## MoSi2 (molybdenum disilicide) (I4/mmm), Mo interstitial (Mo_{i}), interstitial void site, not a split interstitial, lowest-energy configuration found
PBEsol + dilute-defect thermodynamics results
remark: not checked against measurements; may not be converged with the cell's size
effective formation energy at 300 °C in the stoichiometric crystal: 9.77 eV
apparent defect formation energy at 300 °C, 0.2 at.% excess Mo: 6.44 eV
apparent defect formation energy at 300 °C, 0.2 at.% excess Si: 12.15 eV